DFT results

AcSBr in P4/nmm | DFT (PBEsol) | Debye temperature from elastic wave velocities 183.6 K
InAl4N5 in I-4 | r2SCAN meta-GGA (remark: doubtful) | directional harmonic mean hole mass ⟨1/m_h*⟩⁻¹ 0.656 m0
ordered Cd0.2Zn0.8Te in P3m1 | SOGGA | volume per atom 28.8 Å^3/atom
tin tetrachloride in C2/c, at a pressure of 3 GPa | rev-vdW-DF2 (remark: without LO-TO splitting) | maximum zone-center phonon frequency (no LO-TO splitting) 375 1/cm
InAl4GaN6 in Cm | PET-OMAD-S (machine-learned potential) | aggregate compressional wave velocity V_P 8.262 km/s | v_t (polycrystal) 4.634 km/s | Debye temperature from elastic wave velocities 683.3 K
NaHSe in I4mm | HSE06 hybrid DFT | calculated band gap 3.11 eV
NiNb5 in P4/mmm | AM05 | C33 279.1 GPa | C44 29.89 GPa | ν_H 0.410 | aggregate compressional wave velocity V_P 5.243 km/s | v_t (polycrystal) 2.044 km/s | Debye temperature from elastic wave velocities 270.9 K
IrSiTe in P21/c | GAM | volume per atom 19.8 Å^3/atom
Ti2CO in I41/amd | AM05+U | calculated band gap 0.00 eV
PTeS2 in P1 | rVV10 | formation energy -0.10 eV per atom
MoC in Cmcm, at 12 GPa | HSE06 hybrid DFT | lowest zone-center optical phonon frequency (negative if imaginary) 140.4 1/cm
CdZn3Mg2O6 in P1 | MACE-MPA-0+D3(BJ) (machine-learned potential) | formation energy -1.91 eV per atom
LiBrF2 in P63/mmc | DFT (PBEsol) (remark: without LO-TO splitting) | maximum zone-center phonon frequency (no LO-TO splitting) 527 1/cm
Ir2Ni in P-3m1, at the lattice parameters of RuIr2 | PBEsol+SOC | magnetization M 0.14 μB per atom
B4Al3Sb4As3 in R3m | MS-B86bl | DOS near E_F (about ±0.4 eV) 0.101 states/eV per atom
platinum monoboride in I4/mmm | AM05 | DOS near E_F (about ±0.4 eV) 0.112 states/eV per atom
ordered Ga0.25Al0.75N in Amm2, under biaxial strain of -0.5% in the (001) plane | PET-OMAD-S (machine-learned potential) | direction-averaged lattice contribution to the thermal conductivity at room temperature 121.3 W m⁻¹ K⁻¹ | average κ_L at room temperature (isotopically pure) 126.8 W m⁻¹ K⁻¹
Rb2Sb2STe3 in P1 | r2SCAN meta-GGA | volume per atom 41.3 Å^3/atom
Sn2TlMn3Ti6 in Cmmm | PET-OMat-S (machine-learned potential) (remark: without LO-TO splitting) | maximum zone-center phonon frequency (no LO-TO splitting) 288 1/cm
SnHgAs2 in I-42d | PET-OMat-S (machine-learned potential) | modulus of rigidity (Hill average) 18.90 GPa | VRH Young's modulus 49.83 GPa | C11 60.35 GPa | C12 37.86 GPa | C13 38.37 GPa | C33 61.50 GPa
ordered Mg0.5Zn0.5S in P3m1, under biaxial strain of +2.4% in the (0001) plane | DD-RSH-CAM | calculated smallest direct gap 4.122 eV
Al3Ga2P3As2 in R3m, +1% biaxial (0001) strain at constant perpendicular cell length | HSE06 hybrid DFT | calculated band gap 1.99 eV
Bi2Fe in Pnnm | BEEF-vdW | formation energy 0.30 eV per atom
Zn5InTe in P4/mmm | OFR2 | volume per atom 19.1 Å^3/atom